DFT results

Compound  Theory  Result
oxygen on a monolayer of Ir on W on Pt(111) at +0.6% strain  PET-MAD (a learned potential)  E_ads(O) at 1/4 ML -2.37 eV; differential adsorption energy of oxygen on going from 1/4 to 1/2 monolayer -1.94 eV; oxygen adsorption energy for the coverage step from 1/2 to 1 ML -0.946 eV; ν⊥(O) at 1/4 ML 461 cm-1
S for Ge in plane 5 (site 8, with 1 Ge and 3 Si as neighbours) at a contact of amorphous Ti0.50(Si,Ge)0.50 on Si0.5Ge0.5, wide sample 3  r2SCAN (VASP, relaxed)  ΔE_seg (bulk reference) -0.588 eV; electron barrier height shift -0.523 eV; excess volume introduced by the dopant 2.63 Å^3
P hopping along Si²⁺-O-Sn(for Si³⁺) at a Si(110)/SiO2 interface, model A (across 30: Si-O-Si 151°) at +5.0% strain  HSE06  formation energy with the atom's chemical potential taken in crystalline Si 3.16 eV; energy after the jump minus energy before -1.06 eV
oxygen on Ir(111)  r2SCAN (our DFT code, four layers)  E_ads(O) at 1/4 ML -1.76 eV; change in work function at a coverage of 1/4 monolayer 0.20 eV
insertion reaction of AlCl with the H3Si–SnH3 σ bond  HSE06 (Psi4)  ΔE‡_ins 69.57 kJ mol⁻¹; energy change of the reaction -83.37 kJ mol⁻¹; attacker singlet/triplet gap 269.79 kJ mol⁻¹
O hopping along Si³⁺-S(for O)-Ge(for Si⁴⁺) at a Si(001)/SiO2 interface, model A (across 2: Si-O-Si 124°)  HSE06  formation energy with the atom's chemical potential taken in crystalline Si 1.78 eV; Em 1.38 eV
a (11-21) grain boundary in Ru with S for its roomy atom  LDA (SIESTA, unrelaxed, minimal basis)  specific grain boundary resistance 0.4129 fΩ m²
Ru (10-11) GB with a vacancy at the compressed site  PET-MAD (a learned potential)  average segregation energy per defect -1.06 eV; grain boundary energy 1.85 J/m^2; excess volume 0.396 Å